* TiTaMo6 (P4/mmm), at 3 GPa: DFT (PBE) atomic volume 16 Å³/atom
* WNb (Cmmm, #65): DFT-LDA calculated density 14.21 g/cm³, average nearest-neighbor distance ⟨dNN⟩ 2.754 Å, cell parameter a 3.187 Å, unit-cell parameter b 4.493 Å, c-axis lattice parameter 4.517 Å, mean distance between the niobium site and the 8 closest atoms 2.759 Å